Calculated properties

With DFT (r2SCAN), we obtain for La2MgCoSn (space group P4/mmm, tetragonal) a main component Vzz of the EFG tensor at La of 19.9 ×10²¹ V/m², a ηQ(La) of 0.62, a La quadrupolar coupling magnitude of 98.9 MHz, a highest La NQR frequency of 20.3 MHz, a main component Vzz of the EFG tensor at Mg of -4.14 ×10²¹ V/m² and a ηQ(Mg) of 0.00.

With DFT (r2SCAN), we obtain for Fe2Ni5Pt2 (space group C2/m, monoclinic) a Bader partial charge averaged over Fe sites of 0.50 e, a Bader partial charge averaged over Ni sites of 0.03 e and a Bader partial charge averaged over Pt sites of -0.57 e.